First-principles data

1. LaGa2Ge2 [#164]: LDA (remark: doubtful: it includes the strain energy of another functional's geometry) formation enthalpy -0.4 eV per atom
2. In3GaBi4 [#215], Si replacing Ga (Si_Ga), on 1 of 4 sublattice sites: HSE06 density of states within about 0.4 eV of the Fermi energy 0.369 states/eV per atom
3. AgZn2GaSe4 [#6], Ge replacing Ga (Ge_Ga), on 1 of 4 sublattice sites: PBEsol net spin magnetic moment per cell 0.913 μ_B, highest spin magnetic moment among all atomic sites 0.131 μ_B
4. RbNa4I5 [#12]: r2SCAN-L computed smallest direct gap 4.074 eV
5. ScNiSn (1 0 0) [#62], 9.9 Å thick layer: r2SCAN surface energy σ 1.6 J/m^2
6. SnTeS4 [#31], two-dimensional structure, 4L: rVV10 (remark: doubtful) EA 5.6 eV
7. Gd2S3-type Sc2O3 [#62]: r2SCAN+rVV10 computed smallest direct gap 2.838 eV; vs expt.: Sc2O3 (Ia-3): band gap = 6.0 eV (approximate)
8. SnGe6Se3S2Te2 [#44]: BLYP computed VBM–CBM gap 0.2 eV
9. PtPd3Ni4 [I4/mmm], (100) surface, 9.4 Å film: EAM (force field) surface energy σ 1.8 J/m^2
10. Ag2HgGeS2Se2 (1 1 0) [#42], 14.4 Å thick layer: HSE06 surface energy σ 0.4 J/m^2
11. PdAu2Sn4 (1 1 0) [#12], 7.8 Å thick layer: r2SCAN work function Φ 4.4 eV
12. PtCu4 [I4/m]: SOGGA average volume per atom 12 Å³/atom
13. Mg2SSe (1 0 0) [#59], 7.5 Å thick layer: HSE06@PBE EA 3.3 eV
14. Ba9In4N [P-1], neutral Ba-on-In antisite, 28-atom cell, from the pure elements: PBEsol formation energy E_f 1.1 eV
15. RhTe6Br3 [#167], Se replacing Br (Se_Br), on 1 of 12 sublattice sites: r2SCAN+D3(BJ) energy of substitution 1.6 eV
16. Ni3Sn2 (10-11) [#166], 13.2 Å thick layer: HISS work function Φ 4.5 eV
17. Sr2CaPbS4 [#10]: HSE06 computed largest energy gap near the Fermi level 3.119 eV, computed HOMO-LUMO gap 3.119 eV
18. MgCd2ZnS4 [#160]: r2SCAN+SOC (remark: doubtful: it includes the strain energy of another functional's geometry) formation enthalpy -1.1 eV per atom
19. TaVMo2S6Se2 [#6]: r2SCAN+D3(BJ) formation enthalpy -1.0 eV per atom
20. Nb6CP2 (1 1 0) [#12], 6.3 Å thick layer: r2SCAN surface energy σ 2.7 J/m^2
21. MgYPt2, slab model of the (110) surface, ~7 Å thick: BEEF-vdW (remark: doubtful) density of states within about 0.2 eV of the Fermi energy 0.334 states/eV per atom
22. Ti2RhSi2 [#127], neutral Si on the Rh site (Si_Rh), 30-atom supercell: r2SCAN average outward relaxation of the first-neighbor shell around the defect 0.086 angstrom, max. displacement of host atoms 0.087 angstrom
23. RaMnSbF [P4/nmm]: r2SCAN (remark: not the ground state) density of states within about 0.2 eV of the Fermi energy 0.437 states/eV per atom, spin polarisation in the vicinity of the Fermi level -30.59 %, highest spin magnetic moment among all atomic sites 4.099 μ_B
24. Li2BaAs2 [#139]: r2SCAN lattice parameter along the a axis 4.544 angstrom, c-axis length 10.68 angstrom